Crystal  Space group  Case  Functional  Result  experimental value
rhodium molybdenum telluride (RhMo₂Te₄)  P1, no. 1  -  r2SCAN+rVV10  density ρ 7.55 g/cc; E_hull (compound itself excluded from the hull) 21 meV atom⁻¹; crystal binding energy relative to isolated atoms 4.31 eV per atom  -
KCuTe  P63/mmc  -  r²SCAN  density ρ 4.46 g/cc; E_hull (compound itself excluded from the hull) -6 meV atom⁻¹; crystal binding energy relative to isolated atoms 3.05 eV per atom  -
Sc₇Nb₂B₆O₆  P-3m1, no. 164  -  r²SCAN  density ρ 5.06 g/cc; E_hull (compound itself excluded from the hull) 85 meV atom⁻¹; crystal binding energy relative to isolated atoms 6.71 eV per atom; N(E_F) 0.33 per eV per atom  -
Fe3As  P63/mmc  -  GGA-PBEsol  density ρ 8.80 g/cc; E_hull (compound itself excluded from the hull) 149 meV atom⁻¹; N(E_F) 0.91 per eV per atom  -
Fe7CoAlSn  R3m  -  r²SCAN  density ρ 7.84 g/cc; E_hull (compound itself excluded from the hull) 86 meV atom⁻¹; crystal binding energy relative to isolated atoms 4.47 eV per atom; N(E_F) 0.71 per eV per atom  -
MnCo₃Ga₁₂ intermetallic  Amm2, no. 38  -  r²SCAN  density ρ 7.11 g/cc; E_hull (compound itself excluded from the hull) 12 meV atom⁻¹; crystal binding energy relative to isolated atoms 3.39 eV per atom; N(E_F) 0.13 per eV per atom  -
niobium molybdenum oxide (NbMoO₄)  I4₁md, no. 109  -  r2SCAN+U  density ρ 5.82 g/cc  -
nickel indium carbide (NiInC)  P-1, no. 2  -  r²SCAN  density ρ 6.84 g/cc; E_hull (compound itself excluded from the hull) 96 meV atom⁻¹; crystal binding energy relative to isolated atoms 4.94 eV per atom; N(E_F) 0.38 per eV per atom  -
NiSnO3  Cmcm  -  r2SCAN+U  density ρ 6.96 g/cc  -
silver selenide (Ag₂Se)  P-3m1, no. 164  -  r2SCAN+D4  density ρ 7.78 g/cc; E_hull (compound itself excluded from the hull) 67 meV atom⁻¹; N(E_F) 0.06 per eV per atom  Ag2Se (P212121): density = 8.216 g/cm³ (288 K)
Ni2Al2O5  Pmma  -  r2SCAN+U  density ρ 5.00 g/cc; E_hull (compound itself excluded from the hull) 36 meV atom⁻¹  -
YAuRu2O6  P21/c  -  r²SCAN  density ρ 7.91 g/cc; E_hull (compound itself excluded from the hull) 99 meV atom⁻¹; crystal binding energy relative to isolated atoms 5.36 eV per atom; N(E_F) 0.17 per eV per atom  -
thulium osmium telluride (Tm₂OsTe)  P6₃/mmc, no. 194  -  GGA-PBEsol  density ρ 11.06 g/cc; E_hull (compound itself excluded from the hull) 271 meV atom⁻¹; N(E_F) 0.63 per eV per atom  -
TlPd2TiO5  P3m1  -  r²SCAN  density ρ 7.77 g/cc; E_hull (compound itself excluded from the hull) 122 meV atom⁻¹; crystal binding energy relative to isolated atoms 4.72 eV per atom  -
Ti5As2  Pmc21  -  r2SCAN+rVV10  density ρ 5.75 g/cc; E_hull (compound itself excluded from the hull) 3 meV atom⁻¹; crystal binding energy relative to isolated atoms 5.23 eV per atom; N(E_F) 0.72 per eV per atom  -
LiFeRhSn intermetallic  F-43m, no. 216  -  r²SCAN  density ρ 7.95 g/cc; crystal binding energy relative to isolated atoms 4.05 eV per atom; N(E_F) 0.491 per eV per atom  -
Ag3VO4  I-42m  -  r²SCAN  density ρ 6.00 g/cc; E_hull (compound itself excluded from the hull) 37 meV atom⁻¹; crystal binding energy relative to isolated atoms 4.31 eV per atom  -
nickel molybdenum chloride (Ni₂Mo₃Cl₁₄)  P1, no. 1  -  r2SCAN+U+rVV10  density ρ 3.42 g/cc; E_hull (compound itself excluded from the hull) 4 meV atom⁻¹  -
CuGeO3  Pnma  -  r2SCAN+U  density ρ 5.75 g/cc; E_hull (compound itself excluded from the hull) 122 meV atom⁻¹  CuGeO3 (Pmma): density = 5.11 g/cm³
Ti₆Fe₇Zn₅ intermetallic  P-3m1, no. 164  -  r²SCAN  density ρ 6.68 g/cc; E_hull (compound itself excluded from the hull) 31 meV atom⁻¹; crystal binding energy relative to isolated atoms 4.00 eV per atom; N(E_F) 0.57 per eV per atom  -
YBi₂SbTe₆  C2/m, no. 12  -  r2SCAN+rVV10  density ρ 6.70 g/cc; E_hull (compound itself excluded from the hull) 9 meV atom⁻¹; crystal binding energy relative to isolated atoms 3.31 eV per atom  -
SnMoO₄(TeO₃)  P1, no. 1  -  r²SCAN  density ρ 4.23 g/cc; crystal binding energy relative to isolated atoms 4.77 eV per atom  -
Ti3OsReO10  P-421m  -  r2SCAN+U  density ρ 7.03 g/cc; N(E_F) 0.06 per eV per atom  -
MnS2  Pnnm  no spin  r2SCAN+rVV10  density ρ 4.85 g/cc; crystal binding energy relative to isolated atoms 3.71 eV per atom; N(E_F) 1.278 per eV per atom  MnS2 (hauerite (pyrite type), Pa-3): density = 3.463 g/cm³ (natural mineral, specific gravity)